Calculated properties

* elpasolite Cs2NaInBr6: DFT-PBEsol bulk modulus 18 GPa